At the DFT (PBEsol) level, the band of the bend of GeH bonded to Ge and two Si (2 modes per cell) at the reacting site after the step SiH2* → SiH* + H* (bridging neighbouring atoms of two dimers in one row (Ge and Ge)) on otherwise clean Si(001)-2×1, with its top layer of Ge (2.4 nm² cell) (remark: not checked against measurements; the product may have lower forms) shows an infrared intensity per cell for polarization perpendicular to the surface of 0.0 km/mol.
According to rev-vdW-DF2, the band of the bend of CH bonded to two C and Ru (mixed with the wag of CH2 bonded to two C; the 2nd highest in wavenumber of 7 such; one mode per cell) at the reacting site after the step Ru(chd)(CO)3 → Ru(chd)(CO)2* + CO (chd = 1,3-cyclohexadiene) on β-Si₃N₄(0001) with surface densities of 6.0 nm⁻² for NH₂ and 6.0 nm⁻² for NH (simulation cell of 1.5 nm²) (remark: not checked against measurements; the product may have lower forms) has an infrared intensity per cell for polarization perpendicular to the surface of 0.0 km/mol.
According to r2SCAN+rVV10, the band of the antisymmetric Sn-N stretch of N bonded to two C and Sn (mixed with the skeletal bend at N bonded to two C and Sn; 2 modes per cell) at the reacting site after the step O-SiMe3* + Sn(NMe2)4 → O-Sn(NMe2)3* + SiMe3(NMe2) (earlier: SiMe3(NMe2) binds at O-H and loses NMe2 as HNMe2) on (101) surface of α-cristobalite SiO₂ with 4.9 Q³ silanols/nm² (simulation cell of 1.6 nm²) (remark: not checked against measurements; the product may have lower forms) has an infrared intensity per cell for polarization perpendicular to the surface of 5.0 km/mol.
According to r2SCAN+rVV10, the band of the bend of CH bonded to two C and O (mixed with the umbrella of CH3 bonded to C; 2 modes per cell) at the reacting site before the step O-AlMe(OiPr)* + H2O → O-Al(OH)(OiPr)* + CH4 (earlier: AlMe2(OiPr) monomer binds at O-H and loses Me as CH4) on amorphous InGaZnO₄ with 6.9 OH/nm² (simulation cell of 1.2 nm²) (remark: not checked against measurements; one small patch, and a learned potential made the glass) has an infrared intensity per cell for polarization perpendicular to the surface of 0.0 km/mol.